Task: estimate the a learned potential result for RhIr$_7$ (#225).
Answer: cost of the cheapest exchange of two atoms by a learned potential, in cells that it relaxed and DFT didn't -0.05 eV and height of the lowest other order in the smallest cells, or in any if it lies clearly below the crystal, by a learned potential, in cells that it relaxed and DFT didn't -3 meV per atom

Task: estimate the a learned potential result for Co2AlGe2 (P-3m1) (pair: Al Ge).
Answer: cost of the cheapest exchange of two atoms by a learned potential, in cells that it relaxed and DFT didn't -0.07 eV and height of the lowest other order in the smallest cells, or in any if it lies clearly below the crystal, by a learned potential, in cells that it relaxed and DFT didn't -30 meV per atom

Q: What does a learned potential give for CuPd$_5$Se$_8$ (#216) (pair: Cu Pd)?
A: The cost of the cheapest exchange of two atoms by a learned potential, in cells that it relaxed and DFT didn't is 0.02 eV and the height of the lowest other order in the smallest cells, or in any if it lies clearly below the crystal, by a learned potential, in cells that it relaxed and DFT didn't is 56 meV per atom.

Task: estimate the a learned potential result for Rh$_5$Pt$_2$ (#12) (pair: Pt Rh).
Answer: cost of the cheapest exchange of two atoms by a learned potential, in cells that it relaxed and DFT didn't 0.04 eV and height of the lowest other order in the smallest cells, or in any if it lies clearly below the crystal, by a learned potential, in cells that it relaxed and DFT didn't 3 meV per atom

Task: estimate the a learned potential result for TiNbC$_2$ (#166) (pair: Nb Ti).
Answer: cost of the cheapest exchange of two atoms by a learned potential, in cells that it relaxed and DFT didn't 0.00 eV and height of the lowest other order in the smallest cells, or in any if it lies clearly below the crystal, by a learned potential, in cells that it relaxed and DFT didn't -5 meV per atom

Task: estimate the a learned potential result for Pt$_7$Ga (#225) (pair: Ga Pt).
Answer: cost of the cheapest exchange of two atoms by a learned potential, in cells that it relaxed and DFT didn't 0.35 eV and height of the lowest other order in the smallest cells, or in any if it lies clearly below the crystal, by a learned potential, in cells that it relaxed and DFT didn't -1 meV per atom

Task: estimate the a learned potential result for Y$_2$Cu$_2$In (#127) (pair: Cu In).
Answer: cost of the cheapest exchange of two atoms by a learned potential, in cells that it relaxed and DFT didn't 1.39 eV and height of the lowest other order in the smallest cells, or in any if it lies clearly below the crystal, by a learned potential, in cells that it relaxed and DFT didn't 133 meV per atom

Task: estimate the a learned potential result for Sc3AsTe3 (I4132) (pair: As Te).
Answer: cost of the cheapest exchange of two atoms by a learned potential, in cells that it relaxed and DFT didn't 0.94 eV and height of the lowest other order in the smallest cells, or in any if it lies clearly below the crystal, by a learned potential, in cells that it relaxed and DFT didn't 30 meV per atom

Q: What does a learned potential give for Sc$_2$ZrN$_3$ (#71) (pair: Sc Zr)?
A: The cost of the cheapest exchange of two atoms by a learned potential, in cells that it relaxed and DFT didn't is 0.01 eV and the height of the lowest other order in the smallest cells, or in any if it lies clearly below the crystal, by a learned potential, in cells that it relaxed and DFT didn't is -6 meV per atom.

Task: estimate the a learned potential result for Sc$_3$SbTe$_2$ (#166) (pair: Sb Te).
Answer: cost of the cheapest exchange of two atoms by a learned potential, in cells that it relaxed and DFT didn't 0.07 eV and height of the lowest other order in the smallest cells, or in any if it lies clearly below the crystal, by a learned potential, in cells that it relaxed and DFT didn't 25 meV per atom

Q: What does a learned potential give for VNi6Al (P4/mmm) (pair: Al V)?
A: The cost of the cheapest exchange of two atoms by a learned potential, in cells that it relaxed and DFT didn't is 0.20 eV and the height of the lowest other order in the smallest cells, or in any if it lies clearly below the crystal, by a learned potential, in cells that it relaxed and DFT didn't is 3 meV per atom.